DFT results

Zr3Co [Cmcm], (001) surface
functional: r2SCAN
surface energy: 1.83 J/m2